Computed values

rev-vdW-DF2 gives CH_ads + O_ads → OH_ads + C_ads on the (111) surface of platinum (remark: not checked against measurements) a reaction energy E_rxn, non-interacting separate adsorbates of 0.48 eV.